DFT results

With PET-OMat-S (machine-learned potential), we obtain for B1 LiCl (+1.6% uniaxial strain parallel to [001]) an energy relative to the unstrained cell of 0.490 meV/atom and a uniaxial stress, positive in tension of 0.552 GPa. With DFT (r2SCAN), we obtain for monoclinic Ti₂IrPdSi₄ (space group Pm) (biaxial ε_∥ = +1.5%, (001) plane) a longest distance from Si to its first shell of neighbours of 2.836 Å and a strain normal to the (001) plane of -2.126 %. With DFT-PBEsol, we obtain for tetragonal SiSe₂ (space group I-42d) a density of 4.048 g/cm³, a mean distance to the nearest neighbour of 2.294 Å, a lattice constant a of 5.800 Å, a lattice constant c of 9.072 Å and a mean distance from the Se site to its 2 nearest neighbours of 2.294 Å. Experimentally, SiSe2 (phase not stated) has a density of 3.665 g/cm³. Calculations on trigonal Cs₂PtGe₂ (space group P-3m1) with DFT-PBEsol yield an elastic constant C11 of 12.29 GPa, an elastic constant C12 of 14.72 GPa, an elastic constant C13 of 2.81 GPa, an elastic constant C33 of 181.6 GPa and an elastic constant C44 of -1.38 GPa. Calculations on an atomically thin sheet of Ga₂SeS (+1% uniaxial strain along the shortest lattice vector) with DFT-PBE (remark: doubtful) yield an ionization potential of 5.9 eV. Calculations on tetragonal K₂MnCoF₆ (space group P4/mmm) with DFT-PBEsol (remark: not the ground state) yield a volume of 14 Å³ per atom. Calculations on orthorhombic Pb₃ZrHf₂O₉ (space group Cmmm) with SevenNet-0 (machine-learned potential) (remark: without LO-TO splitting) yield a top optical phonon of 773 cm⁻¹. With DFT-PBEsol, we obtain for monoclinic Cr₅Te₈ (space group C2/m) a theoretical band gap of 0.0 eV.